DFT results

Q: What does RPBE give for the (111) surface of MnP-type NiSi (Pnma)?
A: The ΔE_ads of undissociated H2 at the RPBE level is -0.35 eV.

Task: estimate the DFT (r2SCAN) result for the (101) surface of V5Si3 (I4/mcm).
Answer: work function 4.2 eV

Task: estimate the DFT (PBEsol) result for FeCo3B4 (Pm).
Answer: net magnetization 0.1 μ_B/atom

Q: What does r2SCAN+rVV10 give for the (010) surface of AgZnInTe3 (Cm)?
A: The E_surf is 0.4 J/m2.

Task: estimate the RPBE result for the (100) surface of Mo5Mn6Si8 (Pnma).
Answer: ΔE_CO* (RPBE) -1.44 eV

Q: What does DFT (r2SCAN) give for Y4CoCu3 (Pmm2)?
A: The formation energy is -0.2 eV atom⁻¹.

Q: What does DFT (r2SCAN) give for the (210) surface of Y2ZnS4 (Fd-3m)?
A: The E_surf is 0.7 J/m2.

Task: estimate the DFT (r2SCAN) result for In8SbP7 (F-43m).
Answer: formation energy -0.3 eV atom⁻¹

Task: estimate the DFT (r2SCAN) result for SrCoRuO5 (P21/c).
Answer: max. atomic moment 1.64 μ_B, saturation magnetization 0.00 T and E(lowest non-FM order) − E(FM) -15 meV per magnetic atom

Q: What does r2SCANh give for La11In8Ga12HfO48 (F222)?
A: The calculated VBM–CBM gap is 0.0 eV.

Q: What does DD-r2SCANH with spin-orbit coupling give for AgZn2AlTe4 (I-42m)?
A: The DD-r2SCANH minimum direct gap minus fundamental gap is 0.00 eV.

Task: estimate the r2SCAN+rVV10 result for Cs2GeTe3 (C2/m).
Answer: shear modulus 4 GPa and Young's modulus E 11 GPa

Task: estimate the r2SCAN+U result for the (210) surface of γ-Mg2GeO4.
Answer: E_surf 1.9 J/m2

Task: estimate the DFT (r2SCAN) result for Na2CuTaSe4 (C2/c).
Answer: ε_∞ (r2SCAN) 4.77

Task: estimate the r2SCAN+rVV10 result for the (112) surface of TiV2Mo (Immm).
Answer: work function 4.7 eV

Task: estimate the r2SCAN+rVV10 result for NaCl-type SrSe.
Answer: crystal density 4.55 g/cc, energy relative to competing phases -511 meV/atom and cohesion energy 4.71 eV atom⁻¹
As measured, SrSe (Fm-3m) has a density of 4.54 g/cm³ and a cohesive energy of 4.14 eV per atom (298 K).

Task: estimate the hybrid DFT (HSE06) result for InAsSe (Pnma).
Answer: calculated smallest valence-to-conduction band separation at the same k-point 1.33 eV and calculated band gap with SOC 1.31 eV

Q: What does the study of adsorption in HSE06+D4 (starting from r2SCAN's structures) give for the (210) surface of Rh2Be2Zn (P4/mbm)?
A: The HSE06-D4 E_ad of H is -0.87 eV, the CO adsorption energy (HSE06+D4) is -2.28 eV and the hydrogen adsorption energy minus CO adsorption energy from HSE06 with the D4 dispersion correction is 1.41 eV.

Task: estimate the the study of a defect (r2SCAN+rVV10, against HSE06's band edges) result for the point defect Ge_S in Ge2SeS (Pmc2_1).
Answer: defect formation enthalpy at mid-gap E_F under the growth conditions most favourable to the defect 1.58 eV

Task: estimate the hybrid DFT (HSE06) result for stannite-type Cu2CdSnSe4.
Answer: calculated VBM–CBM gap 0.6 eV
In the lab, it shows a band gap of 0.89 eV (tetragonal).

Task: estimate the r2SCAN+rVV10 result for Sc3GeTe2 (Fddd).
Answer: crystal density 5.39 g/cc, energy relative to competing phases -12 meV/atom, cohesion energy 4.90 eV atom⁻¹ and N(E_F) 0.42 per eV per atom

Q: What does DFT (r2SCAN) give for CoCN2 (P6_3/mmc)?
A: The net magnetization is 0.0 μ_B/atom.

Task: estimate the DFT (r2SCAN) result for Pt3Cu2 (R-3m).
Answer: bulk elastic modulus 229 GPa

Q: What does r2SCANh give for FeRe2O8 (C2/m)?
A: The max. atomic moment is 3.50 μ_B, the saturation magnetization is 0.26 T and the E(lowest non-FM order) − E(FM) is 0.0 meV per magnetic atom.